Calculated properties

Compound & Symmetry & System & Method & Remark & Result \\
\hline
CH₃ on Ru(0001) with 1.3 dmpd nm⁻² preadsorbed & - & 1.59 nm² cell, dmpd: 2,4-dimethylpentadienyl & rev-vdW-DF2 & - & shortest C-Ru distance (adsorbate C, surface Ru) 2.28 Å; C–H bond length in the adsorbate 1.12 Å \\
gaseous Se(NH2)(OiPr) & - & name: amido(isopropoxo)selenium & G0W0@ωB97X-D3(BJ)//ωB97X-D3(BJ) & - & BE of occupied level 1 (levels counted from the highest, degeneracies grouped) 8.7 eV; BE of occupied level 2 (levels counted from the highest, degeneracies grouped) 10.2 eV; BE of occupied level 3 (levels counted from the highest, degeneracies grouped) 10.7 eV; BE of occupied level 4 (levels counted from the highest, degeneracies grouped) 11.8 eV; BE of occupied level 5 (levels counted from the highest, degeneracies grouped) 12.8 eV; BE of occupied level 6 (levels counted from the highest, degeneracies grouped) 13.1 eV \\
a-InGaZnO₄ & - & In atom (neighbours O at 2.11, 2.13, 2.17 and 2.23 Å; H at 1.79 Å; nearest metal Zn at 3.02 Å; 1.79 Å from the defect) at an O vacancy with one H 2.3 Å away (charge -1; as H on metal; the missing O was bonded to 3 In and 1 Ga; the metals nearest to the vacant site are In at 1.9 Å, In at 1.9 Å, Ga at 2.1 Å, In at 2.6 Å and Ga at 3.6 Å) & r2SCAN ΔSCF & not checked against measurements; a learned potential made the glass; it may ionize in a larger cell; metals trap two of the electrons, and in HSE06 such forms are almost never as stable as charge +1; without the cell's charged background, about 0.2 eV higher per unit of positive charge & In 3d binding energy relative to the average for indium in the defect-free film 0.23 eV \\
Si₃Ge:Zn (P-4m2, [Zn] = 7.5×10²⁰ cm⁻³, 6.25% of Ge sites) & - & ordered alloy, periodic array of neutral dopants, at the undoped r2SCAN lattice, no spin-orbit coupling & TASK on r2SCAN geometries & not checked against measurements & number of delocalised holes introduced per dopant 2 \\
Al2 Pt1 & Fm3̄m, no. 225 & fluorite-type structure, in shear on (110) along [1-10], other stresses relaxed & r2SCAN & past the first instability in r2SCAN & Al–Al distance for the most elongated Al–Al neighbor pair under 14% shear strain 3.186 Å; Al–Al distance for the most elongated Al–Al neighbor pair under 17.5% shear strain 3.252 Å; Al–Al distance for the most elongated Al–Al neighbor pair under 21% shear strain 3.317 Å; Al–Al distance for the most elongated Al–Al neighbor pair under 24.5% shear strain 3.382 Å; Al–Al distance for the most elongated Al–Al neighbor pair under 28% shear strain 3.446 Å; Al–Al distance for the most elongated Al–Al neighbor pair under 31.5% shear strain 3.511 Å \\
a-In₂O₃ & - & O atom (bonded to 4 In at 2.14 to 2.27 Å), defect-free, quenched sample 6 & r2SCAN & such values missed their lab check; a learned potential made the glass & nuclear quadrupole coupling constant C_Q of ¹⁷O -1.41 MHz; EFG asymmetry parameter η 0.53 \\
reaction Ni(tmeda)Cl2* → Ni(tmeda)Cl* + Cl* on Al/Ni-terminated NiAl(110) precovered with 21.9 Ni per nm² & - & 1.64 nm² cell, tmeda: tetramethylethylenediamine & harmonic transition-state theory on optB88-vdW//rev-vdW-DF2 & the same calculation in rev-vdW-DF2 missed its lab check on clean surfaces' barriers; the program warned about an electronic state; an adsorbed state may be short-lived; may be too fast, as any rise to the separated fragments isn't counted; further bonds break past the saddle & log10 of the forward rate coefficient in s⁻¹ at 200 °C 12.2; log10 of the forward rate coefficient in s⁻¹ at 300 °C 12.3; log10 of the forward rate coefficient in s⁻¹ at 400 °C 12.4 \\
Al1 Ga1 Sb2 & P4̄m2, no. 115 & W in an interstitial position, an ordered alloy, in the growth that favours it most, with chemical potentials relative to the elements of 0 eV for W & r2SCAN+rVV10 with HSE06 band edges & a lower state may be missing; the defect may not keep this charge in a larger cell; not checked against measurements & formation energy at the VBM for charge state +3 3.85 eV; formation energy at the VBM for charge state -1 5.92 eV \\
amorphous In-Ga oxide (In:Ga = 2:1) & - & H atom (neighbours In at 1.84 Å (which has 5 O), In at 1.98 Å (5 O); nearest O at 2.40 and 2.63 Å) at interstitial H (charge -1; as H on metal; nearest metals In at 1.8 Å, In at 2.0 Å, Ga at 2.7 Å, In at 3.5 Å and In at 3.6 Å) & HSE06 on r2SCAN geometries & such values missed their lab check, which had only other elements; a learned potential made the glass; usually not the lowest form at this charge; includes a lasting rearrangement of the glass & ²H quadrupolar coupling constant (C_Q) 0.042 MHz; EFG asymmetry parameter η 0.57 \\
C1 Zr1 & Fm3̄m, no. 225 & V_Zr–O complex & RPBE on rescaled r2SCAN geometries & not checked against measurements; the lone vacancy reconstructs, with host C displaced off the lattice sites & log10 of the vacancy concentration per host atom required to trap 50% of the O at 100 °C -53.9; log10 of the vacancy concentration per host atom required to trap 50% of the O at 400 °C -29.5; log10 of the vacancy concentration per host atom required to trap 50% of the O at 800 °C -18.2 \\
amorphous In-Ga-Zn oxide (In:Ga:Zn = 1:3:6) & - & In atom (bonded to 6 O; 2.99 Å from the defect) at interstitial H (charge +1; as a hydroxyl; nearest metals Zn at 2.3 Å, Zn at 2.4 Å, Zn at 2.5 Å, Zn at 2.6 Å and In at 2.8 Å) & LAK on r2SCAN geometries & such values missed their lab check, which had only other elements; a learned potential made the glass; includes a lasting rearrangement of the glass & ¹¹⁵In NQCC (C_Q) 185 MHz \\
model structure 2 for the GeO₂-on-Ge(001) system & - & O atom (bonded to 2 Ge at 1.75 to 1.76 Å with an angle of 121°; 2.1 Å from the defect's centre; 0.7 Å into the amorphous GeO2 from the interface) at a Ge dangling bond (backed by two O and one Ge) with added F (charge 0; 1.7 Å into the amorphous GeO2 from the interface) in a stack & HSE06 ΔSCF & atoms' shifts narrowly missed their lab check; one small model of the interface & O 1s core-level shift with respect to the mean binding energy in the interior of a-GeO₂ without the defect -0.91 eV \\
O on C's site near the interface of SiO2 on the polar faces of 4H-SiC & - & 6.2 Å into the 4H-SiC from interface 2, the C face, (000-1), of 4H-SiC against SiO2, at a site bonded to 4 Si & HSE06 & one site in one model; this method missed its lab check; includes rebonding & E_opt(+1 → 0) above EV of 4H-SiC 2.94 eV; Franck-Condon shift in the final state of the +1 → 0 charge transition 0.56 eV; E_opt(0 → +1) above EV of 4H-SiC 0.65 eV; Franck-Condon shift in the final state of the 0 → +1 charge transition 1.73 eV; mass-weighted displacement ΔQ between charge states +1 and 0 5.9 amu^½ Å \\
extra H₂O molecule, whole or dissociated into two OH groups, in amorphous Ga-Zn oxide (Ga:Zn = 2:1) & - & at a site beside a void where it rests at charge 0 as a whole molecule, with O bonded to Zn at 2.05 Å, Fermi level at the conduction band minimum, against water vapour & DD-PBE0 & a learned potential made the glass; not checked against measurements, and a related check on crystals missed; without dispersion; one site in one model & formation energy at charge 0 -0.69 eV \\
GeO₂ (amorphous) & - & reaction Ge-O + HCl → Ge-Cl + H-O of one molecule with one Ge-O bond, at one 1.75 Å bond picked for a low transition state, with the attacked Ge bonded to 4 O, and the leaving O to 2 Ge at an angle of 128° to the bond & rev-vdW-DF2 on r2SCAN+rVV10 geometries & the same calculation in r2SCAN+rVV10 missed its lab check on reaction energies; a learned potential made the glass & overall reaction energy from the free gas molecule and guest-free glass to the product (negative if downhill) -0.36 eV \\
reaction AlCpCl* → AlCl* + (Cp)* on Al/Cu-terminated θ-CuAl2(101) & - & - & RPBE//rev-vdW-DF2 & this method puts whole depositions too far uphill & ΔrE for separately adsorbed species 0.15 eV \\
rhombohedral LaAlO3 & R-3c & N on O's site next to interstitial H, charge 0, C1 symmetry, local vibrational mode: the 2nd highest of 2, a bend or wag of H across its bond to N & RPBE at r2SCAN's lattice & - & harmonic frequency 1008 cm^-1 \\
single Co adatom on Cu(100) with Bi in a quarter of its top layer & - & - & transition-state theory on r2SCAN+rVV10 & not checked against measurements; the adatom is metastable, as it's lower once it enters or rearranges the surface; the added element's arrangement is assumed; the prefactor is assumed, and may be tenfold off & adatom-surface atom exchange rate per path at 25 °C 7e+10 s⁻¹; adatom-surface atom exchange rate per path at 100 °C 1.5e+11 s⁻¹ \\
baddeleyite (ZrO₂) & - & substitutional Ru on the Zr site, charge 0, spin 1, about C1 symmetry, nucleus: O with 1 Ru at 2.02 Å and 2 Zr at 2.12 to 2.18 Å, 2.02 Å from the atom with the most spin & HSE06 & - & ¹⁷O A-tensor eigenvalue of smallest magnitude 2.72 MHz; principal component of A(¹⁷O) with the second-largest magnitude 5.68 MHz; ¹⁷O A-tensor eigenvalue of largest magnitude -12.3 MHz; core contribution to the ¹⁷O Fermi contact term 2.99 MHz \\
aqueous cleavage of the Si-P bond of Si(OH)3-PH2 (a cluster model of phosphorus-doped silicon) by F⁻ & - & 3 further explicit waters, etchant at 1 mol/L, associative path & ωB97M-V/SMD//B3LYP-D4 & this method missed its lab check; the change with temperature is unreliable & Δ‡G at 80 °C (greatest increase from the reactants or any preceding local minimum) 45.3 kJ/mol; lg(k/s⁻¹) per bond from Eyring theory at 80 °C and c(etchant) = 1 mol/L 6.2 \\
an adlayer of N(CH3)2 on Al/Ru-terminated RuAl(110) & - & 1.01 nm² cell & RPBE//rev-vdW-DF2 & not checked against measurements & ΔEf per adsorbate at θ = 1.0 nm⁻² (ref. CH₄(g), NH₃(g), H₂(g)) 2.53 eV; ΔEf per adsorbate at θ = 2.0 nm⁻² (ref. CH₄(g), NH₃(g), H₂(g)) 2.56 eV; ΔEf per adsorbate at θ = 3.0 nm⁻² (ref. CH₄(g), NH₃(g), H₂(g)) 2.62 eV; ΔEf per adsorbate at θ = 3.9 nm⁻² (ref. CH₄(g), NH₃(g), H₂(g)) 2.69 eV; ΔEf per adsorbate at θ = 4.9 nm⁻² (ref. CH₄(g), NH₃(g), H₂(g)) 2.82 eV; ΔEf per adsorbate at θ = 5.9 nm⁻² (ref. CH₄(g), NH₃(g), H₂(g)) 3.33 eV \\
N-vacancy defect near the interface between Si₃N₄ and Si(111) & - & 2.4 Å into the amorphous Si3N4 from interface 1, at a site bonded to 3 Si & HSE06 & one site in one model; shallow levels aren't counted & charge state of lowest formation energy over the whole Si band gap 1 e \\
monoclinic HfO₂ & P2₁/c, no. 14 & Ti–F complex (Ti_{Hf}–F_{O}), on the O site with 3 Hf neighbours at a mean 2.08 Å, net spin 1 μB at charge 0 and 2 μB at charge -1 & DD-r2SCAN + one-dimensional multiphonon theory with HSE06 coupling & from an extrapolated curve; such values missed their lab check badly, and real capture can be far faster & electron-capture cross section of the 0 charge state at 300 K, direct multiphonon process 1.1e-14 cm² \\
zinc-blende SiGe & F-43m & Re on Si's site, an ordered alloy, charge 0, spin 1/2, about D2d symmetry, nucleus: Si with 4 Ge at 2.40 to 2.41 Å, 3.93 Å from the atom with the most spin, mean of 8 alike & DD-PBE0 on HSE06 geometries & - & spin-up minus spin-down electron count in the atom's Voronoi cell 0.019 electrons \\